Formula	Space group	Functional	Result
C$_{20}$H$_{24}$Cl$_{6}$Sn$_{2}$	P-1	r2SCAN+rVV10	calculated electronic band gap 2.42 eV
Sc$_{6}$CoCu	I4/mmm	r2SCAN	interstitial electron count per f.u. 0.22